When HfN₄TiZr₂ in Pmm2 ((001)-plane biaxial strain: +3%, cell clamped out of plane) is calculated with LDA, the electronic density of states near the Fermi level (within about 0.2 eV) is 0.384 states/eV per atom.
We ran PBEsol on CoNi₂Si₆ in P3̄m1 and found that its volume per atom is 12.7 Å3/atom.
We ran rigid-ion Morse (force field) on CoMn₂O₃ in Immm ((001) in-plane biaxial strain of -1.6%) and found that its strain energy is 4.713 meV atom⁻¹ and its average in-plane stress (tensile positive) is -4.598 GPa.
When ClNZr₂ in P6̄m2 ((0001) in-plane biaxial strain of -1.2%) is calculated with PET-OMat-S (machine-learned potential), the strain energy is 5.325 meV atom⁻¹ and the average in-plane stress (tensile positive) is -4.768 GPa.